At the r2SCAN level, dolomite-type SrSn(BO3)2 [R-3, No. 148] shows a lattice thermal conductivity along the most conductive direction at room temperature (r2SCAN) of 8.72 W m-1 K-1.